Within ωB97M-V/SMD//B3LYP-D4 with no outer waters, [Bi(C3H4N2)2(H2O)6]³⁺(aq) (distorted dodecahedral, singlet, ligand bound by 2 ring N, protonated at ring N ×2; ligand, in any protonation state: pyrazole) is found to have a lowest Wiberg bond order from Bi to the ligand's ring N of 0.42, a highest Wiberg bond order from Bi to the ligand's ring N of 0.43, a minimum Bi–water Wiberg bond order of 0.15 and a largest Bi–water Wiberg bond order of 0.25.